{"compound": "NaAlSe2", "space_group": "I-42d", "system": "on the lattice of AgAlSe2", "method": "DFT (r2SCAN)", "hole mass (harmonic mean over directions) [m_e]": 1.714}
{"compound": "LuInCr2O8", "space_group": "P-3m1, no. 164", "method": "DFT-PBEsol", "hole mass (harmonic mean over directions) [m_e]": 1.438, "shear modulus (Hill average) [GPa]": 15.50, "elastic constant C11 [GPa]": 84.40, "elastic constant C12 [GPa]": 38.34, "elastic constant C44 [GPa]": 12.15}
{"compound": "ScAgSe2", "space_group": "R-3m, no. 166", "method": "LAK", "hole mass (harmonic mean over directions) [m_e]": 0.349}
{"compound": "Cs4CdZnSn2", "space_group": "C2/m", "method": "DFT (r2SCAN)", "hole mass (harmonic mean over directions) [m_e]": 0.817}
{"compound": "LiNbFeSn", "space_group": "F-43m, no. 216", "method": "optB86b-vdW", "hole mass (harmonic mean over directions) [m_e]": 0.919, "shear modulus (Hill average) [GPa]": 75.81, "Young's modulus (Hill average) [GPa]": 194.6, "elastic constant C11 [GPa]": 244.3, "elastic constant C12 [GPa]": 102.6}
{"compound": "MgPb3S4", "space_group": "C2/m, no. 12", "system": "(001) biaxial strain, ε∥ = +2%, ε⊥ = 0", "method": "DFT (r2SCAN)", "hole mass (harmonic mean over directions) [m_e]": 0.270, "energy relative to the unstrained cell [meV/atom]": 7.259, "mean in-plane stress, positive in tension [GPa]": 2.305}
{"compound": "rhombohedral KNbO3", "space_group": "R3m", "system": "-4.5% biaxial strain in the (11-20) plane, other dimensions held", "method": "DFT-PBEsol", "remark": "doubtful", "hole mass (harmonic mean over directions) [m_e]": 1.370}
{"compound": "MgZnSe2", "space_group": "P3m1", "method": "DFT (r2SCAN)", "hole mass (harmonic mean over directions) [m_e]": 0.425}
{"compound": "C9H5N", "space_group": "P-1, no. 2", "system": "ε_biax = +0.75% in the (001) plane", "method": "rVV10", "hole mass (harmonic mean over directions) [m_e]": 2.650, "energy relative to the unstrained cell [meV/atom]": 0.073, "mean in-plane stress, positive in tension [GPa]": 0.144}
{"compound": "SnCd3S4", "space_group": "Pm, no. 6", "method": "DFT (r2SCAN)", "hole mass (harmonic mean over directions) [m_e]": 0.888, "median energy of the optical transitions [eV]": 5.106}
{"compound": "BSb", "space_group": "P42/mnm", "system": "+3.6% shear strain between [110] and [001]", "method": "DFT (r2SCAN)", "hole mass (harmonic mean over directions) [m_e]": 0.266, "energy relative to the unstrained cell [meV/atom]": 5.830, "shear stress [GPa]": 2.706}
{"compound": "GaAl4AsSb4", "space_group": "Cm, no. 8", "method": "DFT (r2SCAN)", "hole mass (harmonic mean over directions) [m_e]": 0.193}
{"compound": "NaCdBr3", "space_group": "R-3, no. 148", "method": "DFT-PBEsol", "remark": "doubtful", "hole mass (harmonic mean over directions) [m_e]": 1.448}
{"compound": "SrHfGe2O6", "space_group": "F-43m, no. 216", "method": "hybrid DFT (HSE06)", "remark": "doubtful", "hole mass (harmonic mean over directions) [m_e]": 1.268}
{"compound": "CsMg2Cd2As3", "space_group": "Pmmm, no. 47", "method": "DFT (r2SCAN)", "hole mass (harmonic mean over directions) [m_e]": 0.340}
{"compound": "CuNCO", "space_group": "Cmcm, no. 63", "method": "r²SCAN+rVV10", "hole mass (harmonic mean over directions) [m_e]": 1.113, "shear modulus (Hill average) [GPa]": 14.88, "Young's modulus (Hill average) [GPa]": 38.24, "Poisson's ratio (Hill average)": 0.285}
{"compound": "HgInBr4", "space_group": "P-1", "method": "r²SCAN+rVV10", "hole mass (harmonic mean over directions) [m_e]": 1.184}
{"compound": "KRhS2", "space_group": "R3m, no. 160", "method": "DFT (r2SCAN)", "hole mass (harmonic mean over directions) [m_e]": 1.374, "shear modulus (Hill average) [GPa]": 38.21, "Young's modulus (Hill average) [GPa]": 97.34, "elastic constant C11 [GPa]": 143.1, "elastic constant C12 [GPa]": 53.84}
{"compound": "BaCa3S4", "space_group": "Cmmm, no. 65", "method": "DFT-PBEsol", "hole mass (harmonic mean over directions) [m_e]": 0.499, "shear modulus (Hill average) [GPa]": 35.17, "Young's modulus (Hill average) [GPa]": 87.37, "Poisson's ratio (Hill average)": 0.242, "longitudinal speed of sound in a polycrystal [km/s]": 5.669}
{"compound": "Ga7AlN8", "space_group": "Cm", "system": "at 6 GPa", "method": "DFT (r2SCAN)", "hole mass (harmonic mean over directions) [m_e]": 0.589}
{"compound": "C22H14N2O2S", "space_group": "C2/c, no. 15", "system": "ε_biax = -0.8% in the (100) plane", "method": "HSE06+D3(BJ)", "remark": "doubtful", "hole mass (harmonic mean over directions) [m_e]": 6.146}
{"compound": "Al4SnGeTe2", "space_group": "I-4, no. 82", "system": "ε_[110] = -2.4%, uniaxial", "method": "DFT-PBEsol", "remark": "doubtful", "hole mass (harmonic mean over directions) [m_e]": 0.182}
{"compound": "lithium cyanide (LiCN)", "space_group": "Pnma, no. 62", "method": "hybrid DFT (HSE06)", "remark": "doubtful", "hole mass (harmonic mean over directions) [m_e]": 4.485}
{"compound": "GeZr3SnO10", "space_group": "R3m, no. 160", "method": "DFT (r2SCAN)", "hole mass (harmonic mean over directions) [m_e]": 2.444}